We ran r²SCAN+U on the (1 1 0) surface plane of SrCo(AsO4)(OH) (P2_12_12_1) (outermost layer O, subsurface O, Sr and AsO2) and found that its outward relaxation of surface O atoms relative to the slab center is -0.03 angstrom.

We ran HSE on an aluminum dopant on a silicon site in diopside (CaMgSi2O6) and found that its acceptor ionization energy (-/0) is 1.41 eV and its charge-state transition level (-/0) under the CBM is 5.60 eV.

We ran HSE on a carbon–lithium defect pair (C_O–Li_Ga) in beta-Ga2O3 (remark: C_O–Li_Ga(+4) has rearranged away from the named sites) and found that its spin magnetic moment in the +4 charge state is 0 μB.

When a nitrogen dopant on a tellurium site in defect chalcopyrite ZnGa2Te4 is calculated with r²SCAN+rVV10 with HSE06 band edges (remark: further charges may be stable), the no-phonon line energy for electron trapping by the defect in charge state 0 is 1.64 eV.

When a tin dopant on an arsenic site in SbAsSe3 (Pnma) is calculated with r²SCAN+rVV10 with HSE06 band edges (remark: further charges may be stable), the charge-state transition level (-/+) referenced to the VBM is 0.72 eV and the charge-state transition level (-/+) under the CBM is 0.21 eV.

When Sr2AlMoO6(1 1 0) (I4/mmm) (outermost layer half a layer of Sr2O2, subsurface AlMoO4 and Sr2O2, from the bulk band edges) is calculated with r²SCAN+U, the conduction band minimum below the vacuum level is 1.61 eV.

We ran r²SCAN on Ho2Pd2In(1 1 0) (P4/mbm) (outermost layer half a layer of Ho, subsurface Pd) and found that its workfunction is 3.55 eV.

When CsCaBiO3 (P2_1/m) is calculated with r²SCAN+rVV10, the volume per atom is 22.0 Å^3/atom.

When the (101) surface of Ba2OTe (P4/nmm) (ending in Te over Ba) is calculated with r²SCAN+rVV10, the E − E_VBM of occupied surface states is 0.85 eV and the mean in-plane tensile surface stress is 0.5 N/m.

We ran DD-RSH-CAM on interstitial Ca in Ca3WO6 (P21/c) (remark: further charges may be stable) and found that its 300 K emission peak width (FWHM) for capture of a VBM hole by the +1 charge state is 0.75 eV.

When Cr on Sc's site in K4Er3ScO8 (R-3m) is calculated with HSE (remark: 4f levels left out), the charge-state transition level (+/2+) referenced to the VBM is 0.49 eV, the charge-state transition level (+/2+) under the CBM is 5.01 eV, the charge-state transition level (0/+) referenced to the VBM is 1.36 eV, the donor ionization energy (0/+) is 4.14 eV, the acceptor ionization energy (-/0) is 4.17 eV and the charge-state transition level (-/0) under the CBM is 1.33 eV.

When Ba2GeO4(0 0 1) (P2_1/c) (outermost layer Ba, subsurface O, from the bulk band edges) is calculated with r²SCAN, the conduction band minimum below the vacuum level is -0.45 eV.

We ran HSE on TbPS4(1 1 2) (I4_1/acd) (outermost layer S, subsurface half a layer of S and S, from the bulk band edges) (remark: 4f levels left out) and found that its conduction band minimum below the vacuum level is 3.98 eV.

We ran r²SCAN with HSE06 band edges on Mo on Lu's site in Na2LuMoO4(PO4) (Ibca) and found that its luminescence band width at 300 K for capture of an electron by the defect with charge +2 is 0.79 eV.

We ran r²SCAN with HSE06 band edges on an antimony dopant on a selenium site in pyrite-type RuSe2 (in the growth that favours it most) and found that its E_f(q = 0, E_F = E_VBM) is 2.01 eV and its E_f(q = -1, E_F = E_VBM) is 2.05 eV.

We ran r²SCAN+rVV10 on BaCaSbI (R-3m) and found that its exfoliation energy per unit area is 11.2 meV Å⁻², its energy cost per atom of exfoliating a layer is 33 meV atom⁻¹ and its monolayer ionization energy is 5.76 eV.